DFT results

Crystal	Case	Method	Remark	std dev of initial-state ΔBE(Ga 1s) over atomic sites [eV]	min. Ga 1s ΔEB (initial state, vs. mean) [eV]	Most positive initial-state Ga 1s chemical shift from the average binding energy of these gallium atoms [eV]
amorphous InGaZnO_x (In/Ga/Zn molar ratio 2/1/1)	18 Ga atoms, undefected host, quenched structure no. 8	DFT (r2SCAN)	not checked against measurements; a learned potential made the glass	0.28	-0.48	0.43
amorphous InGaZnO_x (In/Ga/Zn molar ratio 4/1/1)	12 Ga atoms, undefected host, quenched structure no. 6	DFT (r2SCAN)	not checked against measurements; a learned potential made the glass	0.13	-0.28	0.14
a-In-Ga-O (cation ratio In:Ga = 2:1)	24 Ga atoms, undefected host, quenched structure no. 6	DFT (r2SCAN)	not checked against measurements; a learned potential made the glass	0.23	-0.41	0.52